perovskite SrZrO3 with 1 Bi and 1 Li both substituting for Sr per 8 formula units, most stable configuration found, stress-free, Pm symmetry, pseudocubic setting (a ≤ b ≤ c) by PBEsol on r²SCAN+rVV10 geometries (remark: not checked against measurements) → mean Z*_aa(Bi) 4.26 e, ⟨Z*_bb⟩ of Bi 4.08 e, site-averaged BEC of Bi along c 4.67 e, mean Z*_aa(Zr) 5.99 e, ⟨Z*_bb⟩ of Zr 5.79 e, site-averaged BEC of Zr along c 5.84 e